First-principles data

* otherwise H-covered Si(001)-(2×1) with SB steps (rebonded), reaction H2O(g) → OH* + H* (dissociative adsorption) at the two atoms of the upper terrace's last dimer (bare Si and bare Si), 4.73 nm² cell: transition-state theory on rev-vdW-DF2//r2SCAN+rVV10 (remark: r2SCAN+rVV10 missed its lab check on barriers) log10 k (s⁻¹) for barrier crossing from the adsorbed state, 1000 °C 12.3
* otherwise clean Si(001)-2×1, reaction Cl* + H* → HCl(g) (recombinative desorption) at the two atoms of one dimer (Ge-Cl and Ge-H), 2.36 nm² cell: transition-state theory on r2SCAN+rVV10 (remark: this method missed its lab check on barriers; the products lie above the transition state) base-10 logarithm of the barrier-crossing rate constant in s⁻¹ at 400 °C 1.1, base-10 logarithm of the barrier-crossing rate constant in s⁻¹ at 600 °C 3.9, base-10 logarithm of the barrier-crossing rate constant in s⁻¹ at 800 °C 5.6, base-10 logarithm of the barrier-crossing rate constant in s⁻¹ at 1000 °C 6.8